Simulation summary

Within B3LYP-D4/C-PCM with 12 explicit outer waters, [VO(H2O2)(O2)2]- (solvent: water) (roughly pentagonal pyramidal, singlet, ligand bound by 4 O and 1 OH, protonated at O and coordinated O; ligand, in any protonation state: peroxide) is found to have a V–O(ligand) distance (mean) of 1.870 Å, a mean bond length from V to the ligand's OH of 2.047 Å, an average V=O bond length of 1.607 Å, a H-bond count with outer waters (solute as donor) of 2 and a number of H-bonds accepted by the solute from the outer waters of 7.